DFT results

Formula	System	Functional	Remark	Mo 3d5/2 XPS peak position on a Fermi-referenced binding-energy scale calibrated with one measured line [eV]	Mo 3d5/2 BE shift from the substrate signal [eV]
clean (110) surface of molybdenum	surface Mo atom (bonded to 10 Mo, and to N and Si of the adsorbate; 0.1 Å above the adsorbate-free surface's top heavy atom) beside intact adsorbed SiH3(NiPr2), coverage 0.89 per nm²	PBEsol ΔSCF on r2SCAN+rVV10 geometries	its lab check passed, but had no case like this; at best metastable, as a reacted form is lower	227.83	-0.07